With HSE06, we obtain for a Zn<sub>Ba</sub> center in rhombohedral BaTiO<sub>3</sub> (remark: the carriers may be the host's own; a charge may not be stable) a highest stable charge q of 4 e.

Calculations on an Al<sub>Ti</sub> center in cubic perovskite SrTiO<sub>3</sub> with r2SCAN with HSE06 band edges (remark: a further charge may be stable; this method missed its lab check) yield a highest stable charge q of 1 e and a lower end of the stable charge-state range of -1 e.

Calculations on a Ta<sub>Al</sub> center in cubic ordered In<sub>0.25</sub>Al<sub>0.75</sub>P (P-43m) (alloy with an ordered atomic arrangement) with r2SCAN with HSE06 band edges yield a highest stable charge q of 2 e and a lower end of the stable charge-state range of 0.00 e.

Calculations on an As<sub>Al</sub> center in cubic ordered Ga<sub>0.75</sub>Al<sub>0.25</sub>P (P-43m) (alloy with an ordered atomic arrangement) with DD-RSH-CAM yield a highest stable charge q of 2 e.

Calculations on a C<sub>Bi</sub> center in α-Bi<sub>2</sub>Se<sub>3</sub> with r2SCAN+rVV10 with HSE06 band edges (remark: this method missed its lab check) yield a highest stable charge q of 1 e and a lower end of the stable charge-state range of 0.00 e.

Calculations on vanadium substituting for hafnium in tetragonal HfSiO<sub>4</sub> (I4<sub>1</sub>/amd) with DD-RSH-CAM (remark: this method missed its lab check) yield a highest stable charge q of 1 e.

With HSE06, we obtain for vanadium substituting for niobium in B-Nb<sub>2</sub>O<sub>5</sub> (C2/c) (remark: the carriers may be the host's own; a charge may not be stable; a further charge may be stable; this method missed its lab check) a highest stable charge q of 2 e.

With HSE06, we obtain for a Ca<sub>In</sub> center in rhombohedral ZnInGaO<sub>4</sub> (R3m) (remark: not checked against measurements) a highest stable charge q of 1 e and a lower end of the stable charge-state range of -1 e.